With GGA-PBEsol, we obtain for MoNi (P4/mmm, #123) a lowest optical phonon frequency at Γ (imaginary shown as negative) of 184.3 cm⁻¹.
With SevenNet-0 (machine-learned potential), we obtain for N₂TaZr (P-6m2, #187) a lowest optical phonon frequency at Γ (imaginary shown as negative) of 121.4 cm⁻¹.
Calculations on Mn₂O₆SnZr (R3, #146) with rigid-ion Morse (force field) yield a lowest optical phonon frequency at Γ (imaginary shown as negative) of 135.6 cm⁻¹.
Calculations on CsP4F13 (I-4) with GGA-PBEsol yield a lowest optical phonon frequency at Γ (imaginary shown as negative) of 31.36 cm⁻¹, an average ε_∞ of 2.124, an isotropically averaged refractive index n(λ → ∞) of 1.458 and an extraordinary minus ordinary refractive index of 0.034.
With PET-MAD-S 1.6 (machine-learned potential), we obtain for In₅NPSb₃ (R3m, #160) a lowest optical phonon frequency at Γ (imaginary shown as negative) of 21.11 cm⁻¹.
With GGA-PBE, we obtain for full-Heusler Co₂GeMn a lowest optical phonon frequency at Γ (imaginary shown as negative) of 211.6 cm⁻¹.
Calculations on Ga₃InP₂Sb₂ (R3m, #160) with PET-MAD-S 1.6 (machine-learned potential) yield a lowest optical phonon frequency at Γ (imaginary shown as negative) of 43.26 cm⁻¹.
Calculations on Ga3AlN2P2 (Cmm2) (+1.2% biaxial strain in the (001) plane) with GGA-PBEsol yield a lowest optical phonon frequency at Γ (imaginary shown as negative) of 123.3 cm⁻¹.
Calculations on rutile O₂Sn (-1% biaxial strain in the (001) plane) with GGA-PBE yield a lowest optical phonon frequency at Γ (imaginary shown as negative) of 102.1 cm⁻¹.
Calculations on AlGaInSb₃ (P3m1, #156) with PET-MAD-S 1.6+D3(BJ) (machine-learned potential) yield a lowest optical phonon frequency at Γ (imaginary shown as negative) of 35.07 cm⁻¹.
Calculations on CdHgS2 (P-4m2) (-2.25% biaxial strain in the (001) plane) with MACE-MPA-0 (machine-learned potential) yield a lowest optical phonon frequency at Γ (imaginary shown as negative) of 29.86 cm⁻¹.
Calculations on Al₃Ga₂InN₆ (P3m1, #156) (-2.4% biaxial strain in the (10-10) plane, other dimensions held) with GGA-PBE yield a lowest optical phonon frequency at Γ (imaginary shown as negative) of 64.23 cm⁻¹, an average ε_∞ of 5.402 and an isotropically averaged refractive index n(λ → ∞) of 2.324.
With GGA-PBEsol, we obtain for ordered Si₀.₅Ge₀.₅ (P3m1, #156) a lowest optical phonon frequency at Γ (imaginary shown as negative) of 55.85 cm⁻¹.
With PET-OMAD-S (machine-learned potential), we obtain for ordered Ta₀.₅Nb₀.₅P (Imm2, #44) a lowest optical phonon frequency at Γ (imaginary shown as negative) of 150.9 cm⁻¹.
Calculations on CuInSn (P3m1, #156) with SevenNet-l3i5 (machine-learned potential) yield a lowest optical phonon frequency at Γ (imaginary shown as negative) of 51.86 cm⁻¹.
Calculations on ordered Mg₀.₇₅Zn₀.₂₅O (P4/mmm, #123) (at 10 GPa) with MACE-MPA-0+D3(BJ) (machine-learned potential) yield a lowest optical phonon frequency at Γ (imaginary shown as negative) of 141.2 cm⁻¹.